{"formula": "ordered HfTe1.5Se0.5", "sg": "Cm", "xc": "MS1", "remark": "doubtful: it includes the strain energy of another functional's geometry", "mixing energy relative to HfSe2 and HfTe2 in the P-3m1 structure [meV atom⁻¹]": 3.537}